Relaxed structures from a DFT study of these cases, among others:
- the reaction OH(surface) + HBr(g) → Br(surface) + H2O(g) on AlN(0001), with OH on three in four of the top Al atoms and H2O on the rest, after replacing 1.0 OH per nm² by Br
- the reaction OH(surface) + 1/2 Br2(g) → Br(surface) + 1/2 O2(g) + 1/2 H2(g) on AlN(0001), with OH on three in four of the top Al atoms and H2O on the rest, after replacing 1.0 OH per nm² by Br
- the reaction OH(surface) + HBr(g) → Br(surface) + H2O(g) on AlN(0001), with OH on three in four of the top Al atoms and H2O on the rest, after replacing 3.0 OH per nm² by Br
- the reaction OH(surface) + 1/2 Br2(g) → Br(surface) + 1/2 O2(g) + 1/2 H2(g) on AlN(0001), with OH on three in four of the top Al atoms and H2O on the rest, after replacing 3.0 OH per nm² by Br
- the reaction OH(surface) + HBr(g) → Br(surface) + H2O(g) on AlN(0001), with OH on three in four of the top Al atoms and H2O on the rest, after replacing 6.0 OH per nm² by Br
- the reaction OH(surface) + 1/2 Br2(g) → Br(surface) + 1/2 O2(g) + 1/2 H2(g) on AlN(0001), with OH on three in four of the top Al atoms and H2O on the rest, after replacing 6.0 OH per nm² by Br
- the removal of one surface atom as AlBr3(g) on AlN(0001), with OH on three in four of the top Al atoms and H2O on the rest, after replacing 6.0 OH per nm² by Br
- the reaction OH(surface) + HBr(g) → Br(surface) + H2O(g) on AlN(0001), with OH on three in four of the top Al atoms and H2O on the rest, after replacing 9.0 OH per nm² by Br

They can include metastable forms and reference structures, such as a clean host or a free molecule. Learned potentials proposed many of the starting structures, and made any amorphous part.

The surface at one coverage (Al48BrH23N48O11), relaxed in r2SCAN+rVV10 with the first 57 atoms held:
131
Lattice="10.7517 0 0 -5.3759 9.3113 0 0 0 31" pbc="T T F"
H 1.787 0.009 2
H -0.886 1.552 2
H 1.787 3.095 2.001
H 7.163 3.113 2
H 4.49 4.656 2.001
H 1.787 6.216 2.001
H 7.163 6.198 2.001
H -0.886 7.76 2.001
H 1.787 9.302 2.001
N 7.169 0.002 3.023
N 4.48 1.552 3.023
N 9.854 1.552 3.022
N 1.793 3.105 3.023
N 7.169 3.102 3.023
N -0.896 4.656 3.023
N 4.478 4.656 3.023
N -3.583 6.209 3.023
N 1.793 6.206 3.023
N -0.898 7.76 3.023
N 4.48 7.759 3.023
N -3.583 9.31 3.023
Al 3.62 0.064 3.588
Al 0.896 1.552 3.617
Al 6.199 1.552 3.587
Al 3.621 3.04 3.587
Al -1.755 3.167 3.588
Al 0.823 4.656 3.587
Al 6.272 4.655 3.618
Al -1.755 6.144 3.587
Al 3.62 6.271 3.587
Al 0.896 7.76 3.617
Al 6.199 7.759 3.587
Al 3.621 9.248 3.588
N 3.584 0 5.482
N 8.96 0 5.482
N 0.896 1.552 5.482
N 6.272 1.552 5.482
N -1.792 3.104 5.482
N 3.584 3.104 5.482
N 0.896 4.656 5.482
N 6.272 4.656 5.482
N -1.792 6.207 5.482
N 3.584 6.207 5.482
N -4.48 7.759 5.482
N 0.896 7.759 5.482
Al 1.792 0 6.071
Al 7.168 0 6.071
Al -0.896 1.552 6.071
Al 4.48 1.552 6.071
Al 1.792 3.104 6.071
Al 7.168 3.104 6.071
Al -0.896 4.656 6.071
Al 4.48 4.656 6.071
Al -3.584 6.207 6.071
Al 1.792 6.207 6.071
Al -0.896 7.759 6.071
Al 4.48 7.759 6.071
N 9.854 1.551 7.944
N 1.786 3.107 7.946
N 7.168 6.193 7.949
N 4.474 7.764 7.943
N 1.788 9.306 7.948
N 1.8 0.004 7.966
N 4.481 1.548 7.953
N 7.167 3.111 7.957
N -0.892 4.656 7.961
N 4.491 4.658 7.953
N 1.789 6.206 7.953
N -0.898 7.762 7.958
Al 0.892 1.557 8.54
Al 6.272 7.751 8.508
Al 3.593 0.002 8.574
Al 8.952 0.006 8.568
Al 6.279 1.552 8.565
Al -1.789 3.105 8.579
Al 3.581 3.106 8.552
Al 0.895 4.658 8.6
Al 6.274 4.651 8.605
Al -1.791 6.205 8.586
Al 3.581 6.207 8.555
Al 0.895 7.755 8.58
N 6.292 1.551 10.435
N 0.816 1.67 10.403
N 3.588 3.114 10.411
N 3.59 6.214 10.434
N 6.201 7.639 10.369
N 0.902 7.747 10.447
N 3.735 0.02 10.493
N 8.945 0.002 10.453
N 8.962 3.096 10.454
N 6.267 4.645 10.519
N 0.901 4.668 10.496
N -1.797 6.207 10.462
H -4.089 8.427 10.81
H 1.275 0.908 10.891
H 2.83 0.013 10.957
Al 4.434 7.763 11.013
Al 4.544 1.637 11.062
Al 9.81 1.554 11.109
Al 1.804 3.128 11.118
Al 7.193 3.082 11.09
Al -0.905 4.643 11.113
Al 4.454 4.663 11.05
Al -3.559 6.182 11.118
Al 1.797 6.221 11.089
Al -0.848 7.698 11.137
Al 1.772 9.298 11.083
O 10.041 1.174 12.809
O 4.663 1.985 12.833
O 1.981 2.76 12.784
O 7.132 2.822 12.818
O -1.136 4.463 12.816
O 4.062 4.67 12.82
O 2.03 6.242 12.825
O -3.753 6.608 12.804
O 4.788 7.939 12.799
O 1.684 9.106 12.811
O -0.984 7.597 12.857
H 3.382 5.404 13.01
H 5.674 7.49 13.032
H 4.789 8.942 13.025
H 5.611 2.178 13.095
H 1.955 7.114 13.24
H 7.415 0.51 13.35
H -0.104 1.751 13.295
H -2.948 6.764 13.315
H 7.763 3.323 13.352
H -0.762 5.128 13.401
H -0.367 8.125 13.374
Al 3.447 3.121 13.585
Br 3.594 3.163 15.829

The surface at one coverage (Al48BrH23N48O11), relaxed in r2SCAN+rVV10 with the first 57 atoms held:
131
Lattice="10.7517 0 0 -5.3759 9.3113 0 0 0 31" pbc="T T F"
H 1.787 0.009 2
H -0.886 1.552 2
H 1.787 3.095 2.001
H 7.163 3.113 2
H 4.49 4.656 2.001
H 1.787 6.216 2.001
H 7.163 6.198 2.001
H -0.886 7.76 2.001
H 1.787 9.302 2.001
N 7.169 0.002 3.023
N 4.48 1.552 3.023
N 9.854 1.552 3.022
N 1.793 3.105 3.023
N 7.169 3.102 3.023
N -0.896 4.656 3.023
N 4.478 4.656 3.023
N -3.583 6.209 3.023
N 1.793 6.206 3.023
N -0.898 7.76 3.023
N 4.48 7.759 3.023
N -3.583 9.31 3.023
Al 3.62 0.064 3.588
Al 0.896 1.552 3.617
Al 6.199 1.552 3.587
Al 3.621 3.04 3.587
Al -1.755 3.167 3.588
Al 0.823 4.656 3.587
Al 6.272 4.655 3.618
Al -1.755 6.144 3.587
Al 3.62 6.271 3.587
Al 0.896 7.76 3.617
Al 6.199 7.759 3.587
Al 3.621 9.248 3.588
N 3.584 0 5.482
N 8.96 0 5.482
N 0.896 1.552 5.482
N 6.272 1.552 5.482
N -1.792 3.104 5.482
N 3.584 3.104 5.482
N 0.896 4.656 5.482
N 6.272 4.656 5.482
N -1.792 6.207 5.482
N 3.584 6.207 5.482
N -4.48 7.759 5.482
N 0.896 7.759 5.482
Al 1.792 0 6.071
Al 7.168 0 6.071
Al -0.896 1.552 6.071
Al 4.48 1.552 6.071
Al 1.792 3.104 6.071
Al 7.168 3.104 6.071
Al -0.896 4.656 6.071
Al 4.48 4.656 6.071
Al -3.584 6.207 6.071
Al 1.792 6.207 6.071
Al -0.896 7.759 6.071
Al 4.48 7.759 6.071
N 1.794 0.002 7.948
N 7.167 3.102 7.941
N -0.899 4.652 7.945
N 4.474 4.652 7.948
N 9.855 1.548 7.951
N 4.474 1.556 7.958
N 1.794 3.108 7.954
N -3.586 6.21 7.962
N 1.787 6.217 7.963
N -0.881 7.768 7.955
N 4.487 7.751 7.953
N 1.79 9.303 7.954
Al 6.266 4.652 8.522
Al -1.784 6.214 8.528
Al 3.585 0.002 8.588
Al 6.268 1.545 8.562
Al 0.899 1.554 8.558
Al 3.583 3.104 8.592
Al 8.957 3.102 8.561
Al 0.89 4.662 8.567
Al 3.583 6.204 8.586
Al -4.476 7.768 8.564
Al 0.902 7.765 8.621
Al 3.582 9.297 8.563
N 6.27 1.547 10.431
N 0.887 1.576 10.422
N 6.202 4.526 10.381
N 0.875 4.656 10.444
N -1.645 6.217 10.389
N 3.592 9.293 10.436
N 3.585 0.009 10.465
N 3.564 3.103 10.5
N 8.951 3.087 10.452
N 3.583 6.197 10.463
N 0.921 7.777 10.534
N -4.526 7.892 10.457
H 6.654 5.314 10.834
H -2.541 6.239 10.866
H -4.075 7.109 10.921
Al 9.855 1.528 10.992
Al 7.172 3.048 11.043
Al 1.764 3.116 11.02
Al 7.2 0.035 11.106
Al 1.821 0.079 11.147
Al 4.494 1.546 11.1
Al -0.893 4.627 11.09
Al 4.444 4.652 11.131
Al 1.791 6.183 11.112
Al 4.439 7.75 11.117
Al -0.877 7.803 11.135
O 1.703 0.297 12.847
O 7.495 0.381 12.796
O -0.826 1.485 12.796
O 4.801 1.477 12.803
O 1.502 3.064 12.814
O 7.205 3.487 12.814
O -1.309 4.679 12.794
O 4.869 4.676 12.83
O 1.788 5.772 12.806
O -1.195 7.511 12.807
O 4.506 7.485 12.831
H 8.068 4.023 13.012
H 9.076 1.094 13.139
H 6.353 3.98 13.061
H 1.511 3.982 13.182
H -1.206 5.567 13.184
H 4.726 5.551 13.226
H 6.73 0.747 13.262
H 2.238 6.337 13.441
H 5.078 8.036 13.373
H -1.392 8.238 13.402
H 4.123 1.652 13.458
Al 0.812 1.561 13.58
Br 0.679 1.709 15.822

The surface at one coverage (Al48BrH23N48O11), relaxed in r2SCAN+rVV10 with the first 57 atoms held:
131
Lattice="10.7517 0 0 -5.3759 9.3113 0 0 0 31" pbc="T T F"
H 1.787 0.009 2
H -0.886 1.552 2
H 1.787 3.095 2.001
H 7.163 3.113 2
H 4.49 4.656 2.001
H 1.787 6.216 2.001
H 7.163 6.198 2.001
H -0.886 7.76 2.001
H 1.787 9.302 2.001
N 7.169 0.002 3.023
N 4.48 1.552 3.023
N 9.854 1.552 3.022
N 1.793 3.105 3.023
N 7.169 3.102 3.023
N -0.896 4.656 3.023
N 4.478 4.656 3.023
N -3.583 6.209 3.023
N 1.793 6.206 3.023
N -0.898 7.76 3.023
N 4.48 7.759 3.023
N -3.583 9.31 3.023
Al 3.62 0.064 3.588
Al 0.896 1.552 3.617
Al 6.199 1.552 3.587
Al 3.621 3.04 3.587
Al -1.755 3.167 3.588
Al 0.823 4.656 3.587
Al 6.272 4.655 3.618
Al -1.755 6.144 3.587
Al 3.62 6.271 3.587
Al 0.896 7.76 3.617
Al 6.199 7.759 3.587
Al 3.621 9.248 3.588
N 3.584 0 5.482
N 8.96 0 5.482
N 0.896 1.552 5.482
N 6.272 1.552 5.482
N -1.792 3.104 5.482
N 3.584 3.104 5.482
N 0.896 4.656 5.482
N 6.272 4.656 5.482
N -1.792 6.207 5.482
N 3.584 6.207 5.482
N -4.48 7.759 5.482
N 0.896 7.759 5.482
Al 1.792 0 6.071
Al 7.168 0 6.071
Al -0.896 1.552 6.071
Al 4.48 1.552 6.071
Al 1.792 3.104 6.071
Al 7.168 3.104 6.071
Al -0.896 4.656 6.071
Al 4.48 4.656 6.071
Al -3.584 6.207 6.071
Al 1.792 6.207 6.071
Al -0.896 7.759 6.071
Al 4.48 7.759 6.071
N 7.162 0.002 7.939
N -0.884 1.551 7.949
N 4.462 1.556 7.944
N 7.171 3.114 7.95
N -0.888 4.654 7.943
N 1.786 6.208 7.949
N 1.795 3.097 7.96
N 4.489 4.656 7.97
N -3.579 6.212 7.973
N -0.892 7.755 7.95
N 4.474 7.757 7.959
N -3.596 9.308 7.953
Al 8.953 0.005 8.547
Al 6.259 1.564 8.508
Al -1.79 3.105 8.523
Al -1.786 6.197 8.545
Al -1.803 9.308 8.547
Al 0.905 1.55 8.591
Al 3.585 3.113 8.604
Al 0.901 4.649 8.576
Al 6.282 4.659 8.645
Al 3.575 6.2 8.583
Al 0.903 7.761 8.563
Al 6.264 7.758 8.574
N 8.93 0.024 10.425
N 6.181 1.49 10.374
N -1.677 3.096 10.4
N -1.659 6.182 10.45
N 0.894 7.787 10.437
N -1.807 9.292 10.416
N 0.893 1.539 10.48
N 3.56 3.096 10.508
N 0.907 4.643 10.45
N 6.128 4.662 10.458
N 3.518 6.228 10.464
N 6.175 7.868 10.493
H 6.51 2.403 10.702
H 8.138 3.151 10.797
H -2.606 6.144 10.827
H 6.508 6.955 10.817
Al 4.427 1.538 11.04
Al 9.868 1.519 11.032
Al -0.871 7.791 11.015
Al 4.369 7.774 11.039
Al 7.147 0.027 11.061
Al 1.777 3.103 11.127
Al -0.825 4.617 11.145
Al 1.738 6.216 11.091
Al 1.816 0.031 11.159
Al 4.43 4.688 11.154
H 6.855 4.676 11.161
O 2.144 0.12 12.843
O 7.153 0.235 12.779
O 4.71 1.26 12.815
O 9.668 1.438 12.825
O -1.218 4.273 12.803
O 1.326 6.293 12.799
O -0.906 7.828 12.82
O 4.162 7.963 12.828
O 1.719 3.222 12.857
O 4.363 5.039 12.859
H 5.678 1.028 12.977
H -1.073 2.346 13.2
H -0.095 7.376 13.162
H 1.54 5.491 13.295
H 4.19 7.103 13.291
H 1.685 2.399 13.356
H 4.086 4.385 13.503
H -0.857 4.796 13.521
Al 8.671 0.093 13.596
Al -1.707 9.276 13.591
O 8.811 0.068 15.276
Br -1.404 9.242 15.824
H 8.085 0.038 15.894

The surface at one coverage (Al48BrH23N48O11), relaxed in r2SCAN+rVV10 with the first 57 atoms held:
131
Lattice="10.7517 0 0 -5.3759 9.3113 0 0 0 31" pbc="T T F"
H 1.787 0.009 2
H -0.886 1.552 2
H 1.787 3.095 2.001
H 7.163 3.113 2
H 4.49 4.656 2.001
H 1.787 6.216 2.001
H 7.163 6.198 2.001
H -0.886 7.76 2.001
H 1.787 9.302 2.001
N 7.169 0.002 3.023
N 4.48 1.552 3.023
N 9.854 1.552 3.022
N 1.793 3.105 3.023
N 7.169 3.102 3.023
N -0.896 4.656 3.023
N 4.478 4.656 3.023
N -3.583 6.209 3.023
N 1.793 6.206 3.023
N -0.898 7.76 3.023
N 4.48 7.759 3.023
N -3.583 9.31 3.023
Al 3.62 0.064 3.588
Al 0.896 1.552 3.617
Al 6.199 1.552 3.587
Al 3.621 3.04 3.587
Al -1.755 3.167 3.588
Al 0.823 4.656 3.587
Al 6.272 4.655 3.618
Al -1.755 6.144 3.587
Al 3.62 6.271 3.587
Al 0.896 7.76 3.617
Al 6.199 7.759 3.587
Al 3.621 9.248 3.588
N 3.584 0 5.482
N 8.96 0 5.482
N 0.896 1.552 5.482
N 6.272 1.552 5.482
N -1.792 3.104 5.482
N 3.584 3.104 5.482
N 0.896 4.656 5.482
N 6.272 4.656 5.482
N -1.792 6.207 5.482
N 3.584 6.207 5.482
N -4.48 7.759 5.482
N 0.896 7.759 5.482
Al 1.792 0 6.071
Al 7.168 0 6.071
Al -0.896 1.552 6.071
Al 4.48 1.552 6.071
Al 1.792 3.104 6.071
Al 7.168 3.104 6.071
Al -0.896 4.656 6.071
Al 4.48 4.656 6.071
Al -3.584 6.207 6.071
Al 1.792 6.207 6.071
Al -0.896 7.759 6.071
Al 4.48 7.759 6.071
N 7.163 0.001 7.938
N 4.46 1.552 7.947
N 7.172 3.109 7.945
N -0.896 4.664 7.948
N 1.785 6.205 7.945
N -0.882 1.552 7.953
N 1.794 3.095 7.957
N 4.494 4.653 7.961
N -3.571 6.21 7.972
N -0.896 7.762 7.959
N 4.469 7.757 7.952
N -3.592 9.309 7.96
Al 8.952 0.005 8.543
Al 6.255 1.564 8.514
Al -1.793 3.11 8.522
Al 6.261 7.752 8.547
Al 3.576 0.001 8.581
Al 0.908 1.552 8.591
Al 3.589 3.112 8.604
Al 0.897 4.646 8.567
Al 6.287 4.654 8.636
Al -1.783 6.21 8.576
Al 3.577 6.192 8.57
Al 0.9 7.759 8.557
N 8.934 0.023 10.43
N 6.185 1.472 10.375
N -1.683 3.104 10.399
N 0.895 4.637 10.434
N 6.143 4.64 10.445
N 3.524 6.213 10.444
N 0.905 7.78 10.424
N 6.162 7.847 10.448
N 0.898 1.538 10.494
N 3.562 3.113 10.49
N -1.646 6.217 10.505
N -1.822 9.3 10.473
H 6.501 2.382 10.723
H 8.127 3.153 10.785
H 6.498 6.937 10.78
H -2.592 6.178 10.882
Al 7.152 0.017 11.024
Al 9.865 1.528 11.03
Al 4.369 7.756 11.017
Al 4.428 1.573 11.124
Al 1.792 3.12 11.118
Al -0.825 4.62 11.15
Al 4.448 4.684 11.144
H 6.87 4.702 11.146
Al 1.748 6.2 11.057
Al -0.846 7.83 11.097
Al -3.584 9.309 11.117
O 7.152 0.111 12.804
O 9.586 1.421 12.809
O 4.656 1.48 12.813
O 1.712 3.305 12.84
O -1.171 4.258 12.813
O 4.418 5.125 12.837
O 1.408 6.22 12.783
O 4.122 7.894 12.8
O -0.523 7.945 12.869
H 0.159 7.229 13.065
H -1.086 2.306 13.225
H 1.623 5.378 13.215
H 4.174 7.001 13.216
H 2.184 2.679 13.398
Br -3.6 9.074 13.42
H 4.596 4.479 13.523
H -0.716 4.717 13.521
Al 8.733 0.019 13.611
Al 5.502 0.21 13.582
O 8.73 0.032 15.293
O 5.807 0.106 15.262
H 7.856 0.043 15.703
H 5.131 0.197 15.931

The surface at one coverage (Al48Br3H21N48O9), relaxed in r2SCAN+rVV10 with the first 57 atoms held:
129
Lattice="10.7517 0 0 -5.3759 9.3113 0 0 0 31" pbc="T T F"
H 1.787 0.009 2
H -0.886 1.552 2
H 1.787 3.095 2.001
H 7.163 3.113 2
H 4.49 4.656 2.001
H 1.787 6.216 2.001
H 7.163 6.198 2.001
H -0.886 7.76 2.001
H 1.787 9.302 2.001
N 7.169 0.002 3.023
N 4.48 1.552 3.023
N 9.854 1.552 3.022
N 1.793 3.105 3.023
N 7.169 3.102 3.023
N -0.896 4.656 3.023
N 4.478 4.656 3.023
N -3.583 6.209 3.023
N 1.793 6.206 3.023
N -0.898 7.76 3.023
N 4.48 7.759 3.023
N -3.583 9.31 3.023
Al 3.62 0.064 3.588
Al 0.896 1.552 3.617
Al 6.199 1.552 3.587
Al 3.621 3.04 3.587
Al -1.755 3.167 3.588
Al 0.823 4.656 3.587
Al 6.272 4.655 3.618
Al -1.755 6.144 3.587
Al 3.62 6.271 3.587
Al 0.896 7.76 3.617
Al 6.199 7.759 3.587
Al 3.621 9.248 3.588
N 3.584 0 5.482
N 8.96 0 5.482
N 0.896 1.552 5.482
N 6.272 1.552 5.482
N -1.792 3.104 5.482
N 3.584 3.104 5.482
N 0.896 4.656 5.482
N 6.272 4.656 5.482
N -1.792 6.207 5.482
N 3.584 6.207 5.482
N -4.48 7.759 5.482
N 0.896 7.759 5.482
Al 1.792 0 6.071
Al 7.168 0 6.071
Al -0.896 1.552 6.071
Al 4.48 1.552 6.071
Al 1.792 3.104 6.071
Al 7.168 3.104 6.071
Al -0.896 4.656 6.071
Al 4.48 4.656 6.071
Al -3.584 6.207 6.071
Al 1.792 6.207 6.071
Al -0.896 7.759 6.071
Al 4.48 7.759 6.071
N 4.488 1.561 7.933
N 1.795 3.104 7.94
N -0.894 7.748 7.929
N -3.595 9.307 7.939
N 7.171 0.004 7.962
N 9.849 1.552 7.957
N 7.166 3.109 7.973
N -0.894 4.647 7.954
N 4.49 4.665 7.969
N 1.798 6.211 7.955
N 7.163 6.197 7.956
N 4.475 7.764 7.97
Al 0.898 1.545 8.521
Al -4.475 7.759 8.548
Al 3.582 0.004 8.575
Al 8.957 0.008 8.603
Al 6.261 1.549 8.596
Al -1.792 3.104 8.59
Al 3.593 3.093 8.553
Al 0.898 4.656 8.551
Al 6.278 4.654 8.604
Al -1.788 6.206 8.555
Al 3.586 6.212 8.579
Al 0.885 7.767 8.556
N 0.863 1.635 10.386
N 3.59 3.101 10.426
N 0.914 4.658 10.438
N -1.776 6.2 10.43
N 0.893 7.744 10.424
N 6.222 7.657 10.443
N -1.729 9.309 10.368
N 8.961 0.011 10.519
N 6.279 1.559 10.488
N -1.78 3.113 10.489
N 6.274 4.652 10.53
N 3.583 6.208 10.497
H 1.48 0.891 10.731
H -3.929 8.417 10.78
Al 1.814 3.127 10.997
Al 4.463 4.625 11.047
Al 1.77 6.217 11.005
Al -0.931 7.809 10.957
Al 4.431 1.48 11.07
Al -0.877 1.566 11.128
Al 7.178 3.08 11.09
Al -0.871 4.675 11.074
Al -3.526 6.185 11.101
Al 4.46 7.767 11.104
Al 1.752 9.296 11.093
O 4.26 1.481 12.802
O -0.43 1.669 12.812
O 1.861 2.954 12.786
O 4.183 4.369 12.827
O -0.591 4.898 12.798
O 1.521 6.282 12.825
O -3.195 6.429 12.816
O -1.134 7.933 12.811
O 1.596 8.928 12.793
H 0.648 5.775 13.042
H -1.996 7.434 13.025
H 1.02 2.494 13.076
H 1.476 7.244 13.106
H -1.187 8.89 13.066
Br 7.291 3.018 13.444
H -1.354 4.984 13.378
H 4.239 5.153 13.399
H 6.813 6.591 13.409
H 7.042 0.292 13.472
H 9.651 1.855 13.476
Br 4.593 7.588 13.453
Al 3.498 2.812 13.555
Br 3.407 3.023 15.797

The surface at one coverage (Al48Br3H21N48O9), relaxed in r2SCAN+rVV10 with the first 57 atoms held:
129
Lattice="10.7517 0 0 -5.3759 9.3113 0 0 0 31" pbc="T T F"
H 1.787 0.009 2
H -0.886 1.552 2
H 1.787 3.095 2.001
H 7.163 3.113 2
H 4.49 4.656 2.001
H 1.787 6.216 2.001
H 7.163 6.198 2.001
H -0.886 7.76 2.001
H 1.787 9.302 2.001
N 7.169 0.002 3.023
N 4.48 1.552 3.023
N 9.854 1.552 3.022
N 1.793 3.105 3.023
N 7.169 3.102 3.023
N -0.896 4.656 3.023
N 4.478 4.656 3.023
N -3.583 6.209 3.023
N 1.793 6.206 3.023
N -0.898 7.76 3.023
N 4.48 7.759 3.023
N -3.583 9.31 3.023
Al 3.62 0.064 3.588
Al 0.896 1.552 3.617
Al 6.199 1.552 3.587
Al 3.621 3.04 3.587
Al -1.755 3.167 3.588
Al 0.823 4.656 3.587
Al 6.272 4.655 3.618
Al -1.755 6.144 3.587
Al 3.62 6.271 3.587
Al 0.896 7.76 3.617
Al 6.199 7.759 3.587
Al 3.621 9.248 3.588
N 3.584 0 5.482
N 8.96 0 5.482
N 0.896 1.552 5.482
N 6.272 1.552 5.482
N -1.792 3.104 5.482
N 3.584 3.104 5.482
N 0.896 4.656 5.482
N 6.272 4.656 5.482
N -1.792 6.207 5.482
N 3.584 6.207 5.482
N -4.48 7.759 5.482
N 0.896 7.759 5.482
Al 1.792 0 6.071
Al 7.168 0 6.071
Al -0.896 1.552 6.071
Al 4.48 1.552 6.071
Al 1.792 3.104 6.071
Al 7.168 3.104 6.071
Al -0.896 4.656 6.071
Al 4.48 4.656 6.071
Al -3.584 6.207 6.071
Al 1.792 6.207 6.071
Al -0.896 7.759 6.071
Al 4.48 7.759 6.071
N 7.162 0.004 7.941
N -0.885 1.549 7.947
N 4.461 1.557 7.944
N 7.172 3.109 7.944
N -0.889 4.657 7.938
N -0.889 7.756 7.95
N 1.795 3.097 7.96
N 4.485 4.657 7.976
N -3.577 6.215 7.967
N 1.792 6.21 7.956
N 4.471 7.753 7.965
N -3.597 9.305 7.952
Al 6.258 1.564 8.514
Al -1.789 3.107 8.516
Al -1.785 6.2 8.544
Al -1.802 9.307 8.548
Al 8.951 0.005 8.553
Al 0.905 1.548 8.586
Al 3.582 3.109 8.604
Al 0.898 4.652 8.572
Al 6.289 4.658 8.622
Al 3.576 6.2 8.603
Al 0.903 7.764 8.569
Al 6.262 7.756 8.576
N 8.93 0.026 10.432
N 6.176 1.491 10.382
N -1.676 3.106 10.387
N 0.899 4.648 10.44
N 6.147 4.651 10.428
N -1.66 6.19 10.445
N 0.898 7.791 10.446
N -1.808 9.291 10.414
N 0.893 1.536 10.47
N 3.556 3.095 10.517
N 3.527 6.217 10.514
N 6.171 7.863 10.493
H 6.508 2.402 10.711
H 8.141 3.153 10.79
H -2.603 6.153 10.83
H 6.512 6.954 10.82
Al -0.881 1.532 11.023
Al -0.872 7.795 11.025
Al 7.146 0.033 11.075
Al 4.423 1.53 11.056
Al 1.761 3.107 11.121
Al -0.832 4.626 11.144
Al 4.462 4.666 11.12
H 6.865 4.674 11.139
Al 1.724 6.213 11.103
Al 4.375 7.787 11.07
Al 1.814 0.028 11.155
O 2.129 0.1 12.835
O 7.167 0.261 12.789
O 4.677 1.234 12.825
O 9.641 1.553 12.811
O 1.597 3.293 12.827
O -1.283 4.294 12.79
O 1.311 6.279 12.803
O -0.917 7.816 12.826
O 4.211 8.098 12.852
H 5.642 1.054 13.02
H -1.122 2.493 13.126
H -0.111 7.362 13.177
H 1.509 5.471 13.298
H 1.74 2.555 13.424
Br 4.726 4.884 13.432
H 4.412 7.337 13.428
H -0.956 4.814 13.526
Al 8.685 0.215 13.595
Al -1.737 9.252 13.614
Br 8.82 0.189 15.827
Br -1.488 9.194 15.84

The surface at one coverage (Al48Br6H18N48O6), relaxed in r2SCAN+rVV10 with the first 57 atoms held:
126
Lattice="10.7517 0 0 -5.3759 9.3113 0 0 0 31" pbc="T T F"
H 1.787 0.009 2
H -0.886 1.552 2
H 1.787 3.095 2.001
H 7.163 3.113 2
H 4.49 4.656 2.001
H 1.787 6.216 2.001
H 7.163 6.198 2.001
H -0.886 7.76 2.001
H 1.787 9.302 2.001
N 7.169 0.002 3.023
N 4.48 1.552 3.023
N 9.854 1.552 3.022
N 1.793 3.105 3.023
N 7.169 3.102 3.023
N -0.896 4.656 3.023
N 4.478 4.656 3.023
N -3.583 6.209 3.023
N 1.793 6.206 3.023
N -0.898 7.76 3.023
N 4.48 7.759 3.023
N -3.583 9.31 3.023
Al 3.62 0.064 3.588
Al 0.896 1.552 3.617
Al 6.199 1.552 3.587
Al 3.621 3.04 3.587
Al -1.755 3.167 3.588
Al 0.823 4.656 3.587
Al 6.272 4.655 3.618
Al -1.755 6.144 3.587
Al 3.62 6.271 3.587
Al 0.896 7.76 3.617
Al 6.199 7.759 3.587
Al 3.621 9.248 3.588
N 3.584 0 5.482
N 8.96 0 5.482
N 0.896 1.552 5.482
N 6.272 1.552 5.482
N -1.792 3.104 5.482
N 3.584 3.104 5.482
N 0.896 4.656 5.482
N 6.272 4.656 5.482
N -1.792 6.207 5.482
N 3.584 6.207 5.482
N -4.48 7.759 5.482
N 0.896 7.759 5.482
Al 1.792 0 6.071
Al 7.168 0 6.071
Al -0.896 1.552 6.071
Al 4.48 1.552 6.071
Al 1.792 3.104 6.071
Al 7.168 3.104 6.071
Al -0.896 4.656 6.071
Al 4.48 4.656 6.071
Al -3.584 6.207 6.071
Al 1.792 6.207 6.071
Al -0.896 7.759 6.071
Al 4.48 7.759 6.071
N 1.792 0.015 7.943
N 1.788 3.106 7.947
N -0.903 4.641 7.946
N 4.484 4.656 7.947
N -0.892 7.761 7.94
N 9.848 1.548 7.971
N 4.496 1.554 7.955
N 7.171 3.104 7.962
N 1.789 6.21 7.953
N 7.158 6.204 7.951
N 4.48 7.766 7.954
N 1.8 9.303 7.965
Al 3.581 3.104 8.544
Al -4.474 7.762 8.526
Al -1.784 9.308 8.535
Al 6.291 1.545 8.576
Al 0.889 1.565 8.561
Al -1.791 3.109 8.599
Al 0.881 4.662 8.575
Al 6.273 4.658 8.557
Al -1.796 6.199 8.601
Al 3.583 6.21 8.56
Al 0.891 7.753 8.587
Al 3.586 9.302 8.604
N 3.595 0.011 10.415
N 0.891 1.575 10.444
N 3.585 3.087 10.418
N -1.732 6.203 10.411
N 3.595 6.206 10.431
N -4.501 7.878 10.409
N 6.3 1.533 10.479
N 8.958 3.1 10.517
N 0.893 4.645 10.451
N 6.206 4.558 10.452
N 0.894 7.764 10.47
N 3.601 9.288 10.526
H 6.79 5.319 10.816
H -3.897 7.128 10.762
Al 1.824 0.067 10.998
Al 4.493 1.552 10.974
Al 1.788 3.121 11.039
Al -0.936 7.719 10.984
Al -0.879 1.551 11.097
Al 7.176 3.073 11.123
Al 4.421 4.648 11.057
Al -0.919 4.72 11.067
Al 1.786 6.199 11.088
Al 4.494 7.71 11.11
Al 1.791 9.274 11.116
O 2.028 0.158 12.784
O 4.42 1.424 12.78
O 2.011 3.185 12.798
O 4.098 4.388 12.806
O 1.946 6.071 12.788
O -1.167 7.917 12.779
H 3.128 3.858 12.935
H 1.253 0.569 13.241
H 5.126 1.939 13.239
H 1.325 3.657 13.295
H 4.069 5.211 13.327
H -1.045 7.058 13.255
Br 5.059 7.28 13.339
Br -0.66 1.52 13.419
Br 6.909 3.285 13.416
Br -0.88 4.945 13.434
H 1.816 6.829 13.364
Br 1.729 9.14 13.45
Al 3.612 0.06 13.602
Br 3.576 0.092 15.827
